Simulation summary

Ru_W at the (112)[11̄0] symmetric tilt grain boundary in C11b WSi₂, segregation site: most compressed W, boundary area per solute atom = 0.82 nm²
functional: r2SCAN
remark: not checked against measurements
E_seg relative to a substitutional site in bulk WSi₂ (negative if bound): -0.39 eV